DFT results

compound, symmetry, case, theory, remark, result
Σ73 (830)[001] symmetric tilt grain boundary in fcc Rh, -, -, r²SCAN, this method missed its lab check, GB energy 1.603 J m⁻²; areal excess volume 0.37 angstrom
"model SiOCH: methylated a-SiO2, 2.8 Si-CH3 nm⁻², 1.4 OH nm⁻²", -, "reaction O-H* + Ru(dmbd)(CO)3 → O-Ru(CO)3(dmbd·H)* (Ru(dmbd)(CO)3 = tricarbonyl(2,3-dimethylbutadiene)ruthenium) at a full inhibitor layer of acetic acid (bound by AcOH + OH* → C2H3O2* + H2O; 0.7 per nm²), in-plane cell area 1.45 nm²", rev-vdW-DF2//r2SCAN+rVV10, not checked against measurements; one patch of a glass that a learned potential made; the slab may have a lower form, "ΔE, separated reactants → adsorbed products 1.55 eV"
"TiN(111), with a full layer of O in the places of the next N, and H on one O in three, carrying the product of O-H* + RuO4 → O* and (RuO4·H)*", -, "reaction RuO3(OH)* + H2 → (RuO3(OH)·H2)* (with its H-H bond parted), in-plane cell area 0.93 nm²", rev-vdW-DF2//r2SCAN+rVV10, not checked against measurements; a structure isn't fully relaxed; other bonds change too; the path runs on past a lower product; the reference surface relaxed to a lower form, "annealed-surface reaction energy, separated reactants to adsorbed products -1.17 eV"
amorphous indium gallium oxide with an atomic In:Ga ratio of 1:5, -, "O atom (bonded to 1 In and 2 Ga; 3.63 Å from the defect) at interstitial H (charge -1; as a hydroxyl; nearest metals Ga at 2.3 Å, Ga at 2.4 Å, In at 2.6 Å, Ga at 2.8 Å and Ga at 3.0 Å)", r²SCAN, "not checked against measurements; a learned potential made the glass; metals trap two of the electrons, and in HSE06 such forms are almost never as stable as charge +1; without the cell's charged background, about 0.2 eV higher per unit of positive charge; with the core hole its sign may differ", initial-state oxygen 1s core-electron binding energy minus its mean value in the film without defects 0.27 eV; initial-state oxygen 1s core-electron binding energy minus that of the same atom without the defect -0.47 eV
Ni5Al3, "Cmmm, orthorhombic", "Al vacancy, cell chosen so that a < b", RPBE, the same calculation in r2SCAN missed its lab check on diffusion in compounds; a lower path may exist, "a-axis diffusion barrier 2.18 eV; Qa (E_f + Em), stoichiometric crystal at 300 °C 3.51 eV"
amorphous In-Ga-Zn oxide (In:Ga:Zn = 4:2:3), -, "O atom (bonded to 2 Ga and 2 Zn; 3.98 Å from the defect) at interstitial H (charge -1; as a hydroxyl; nearest metals Zn at 2.4 Å, Zn at 2.6 Å, Ga at 2.7 Å, In at 2.8 Å and In at 2.8 Å)", r²SCAN, "not checked against measurements; a learned potential made the glass; metals trap two of the electrons, and in HSE06 such forms are almost never as stable as charge +1; without the cell's charged background, about 0.2 eV higher per unit of positive charge; with the core hole its sign may differ", initial-state oxygen 1s core-electron binding energy minus its mean value in the film without defects 0.36 eV; initial-state oxygen 1s core-electron binding energy minus that of the same atom without the defect -0.28 eV
4H-SiC, "P63mc, hexagonal", "P–F defect pair (P_Si–F_C), 4H polytype, charge +1, spin 1/2, on the hexagonal site of Si and the quasi-cubic site of C, about C1 symmetry, nucleus: Si with 4 C at 1.88 to 1.89 Å, 2.94 Å from the atom with the most spin", HSE06, the isotropic part lacks core polarization, isotropic part of the ²⁹Si hyperfine tensor -37.3 MHz; A_dip(²⁹Si) (A∥ = A_iso + 2A_dip) -2.44 MHz
reduced-density amorphous InGaZnO4 (ρ = 5.53 g cm⁻³), -, "O atom (neighbours Zn at 2.05 Å (which has 4 O), In at 2.12 Å (5 O), In at 2.18 Å (3 O), In at 2.22 Å (6 O); 2.9 Å from the defect) at an O vacancy holding one H (charge 0; as H on metal; the missing O was bonded to 3 In and 1 Ga; nearest metals Ga at 1.9 Å, In at 2.3 Å, In at 2.5 Å, In at 2.8 Å and In at 2.9 Å)", r²SCAN, a learned potential made the glass; this form is never the stable one in HSE06, l = 0 component of the spin population in the atom's PAW augmentation sphere 0.005 electrons; spin-up minus spin-down p occupancy of the atom's PAW sphere 0.062 electrons